Simulation summary

At the DFT-PBE level, Hf2ZrSnO8 (P1) shows an electron effective mass of 1.44 m_0.